* ZrNF in Pmmn: rev-vdW-DF2 ρ_calc 5.28 g/cm^3, energy relative to competing phases 80 meV/atom
* rock salt CaSe in Fm-3m: r²SCAN+rVV10 ρ_calc 3.83 g/cm^3, crystal binding energy relative to isolated atoms 4.79 eV/atom [experiment: density 3.8 g/cm³, cohesive energy 185 kcal/mol (six-coordinate structure)]
* YPdPb in F-43m: GGA-PBE ρ_calc 8.72 g/cm^3, crystal binding energy relative to isolated atoms 4.30 eV/atom, DOS at the Fermi level 1.13 per eV per atom
* PbF4 in I4/mmm: r²SCAN+rVV10 ρ_calc 6.66 g/cm^3, energy relative to competing phases 33 meV/atom, crystal binding energy relative to isolated atoms 3.40 eV/atom [experiment: density 6.7 g/cm³ (tetragonal, 298 K), cohesive energy 3.02 eV per atom (heats of formation)]
* LaCeSb in I4/mmm: GGA-PBE ρ_calc 7.17 g/cm^3, energy relative to competing phases -35 meV/atom, crystal binding energy relative to isolated atoms 4.65 eV/atom, DOS at the Fermi level 1.65 per eV per atom
* TlZnVO4 in R3: r²SCAN ρ_calc 5.16 g/cm^3, crystal binding energy relative to isolated atoms 4.79 eV/atom
* Rb3Na3MgS4 in P6_3mc: r²SCAN+rVV10 ρ_calc 2.69 g/cm^3, energy relative to competing phases 53 meV/atom, crystal binding energy relative to isolated atoms 3.16 eV/atom
* LaCuO3 in Pm-3m: r²SCAN ρ_calc 7.34 g/cm^3, crystal binding energy relative to isolated atoms 5.52 eV/atom
* YPtSi3 in Cmmm: r²SCAN ρ_calc 6.80 g/cm^3, energy relative to competing phases 39 meV/atom, crystal binding energy relative to isolated atoms 5.56 eV/atom, DOS at the Fermi level 0.24 per eV per atom
* Cd3Mn2O5 in C2/m: r²SCAN+U ρ_calc 7.13 g/cm^3, energy relative to competing phases 24 meV/atom
* Si(OH)4 in I-4: r²SCAN+rVV10 ρ_calc 1.81 g/cm^3, crystal binding energy relative to isolated atoms 4.52 eV/atom
* MnB4 in Pnnm: r²SCAN ρ_calc 4.53 g/cm^3, energy relative to competing phases -34 meV/atom, crystal binding energy relative to isolated atoms 5.83 eV/atom, DOS at the Fermi level 0.05 per eV per atom [experiment: MnB4 (monoclinic): density 4.45 g/cm³ (theoretical density from lattice)]
* CsIF in I4/mmm: r²SCAN+rVV10 ρ_calc 4.66 g/cm^3, energy relative to competing phases 6 meV/atom, crystal binding energy relative to isolated atoms 3.01 eV/atom
* Rb4RhO5 in I4: r²SCAN ρ_calc 4.08 g/cm^3, energy relative to competing phases 17 meV/atom, crystal binding energy relative to isolated atoms 3.46 eV/atom
* Sr2FeO4 in Cmce: r²SCAN+U ρ_calc 5.29 g/cm^3
* PuO2(OH)2·4H2O in P1: r²SCAN+rVV10 ρ_calc 3.46 g/cm^3, energy relative to competing phases 29 meV/atom, crystal binding energy relative to isolated atoms 4.01 eV/atom